Calculated properties

With PBE+D3(BJ), we obtain for SnGeS2Se2 (Pm) a calculated band gap of 0.28 eV.